Calculated properties

M06-2X predicts that La substituting for Ac in Li2AcBS4 (space group I-42m, No. 121) (1/4 substitution) has a calculated maximum bandgap in the neighbourhood of the Fermi energy of 5.141 eV and a calculated gap between the highest occupied and lowest unoccupied levels of 5.141 eV.
DFT (LDA) gives a (001) film of BaSnCuSe3 (about 9 Å thick (on the ordered crystal's own axes)) a calculated band-gap energy of 0.00 eV.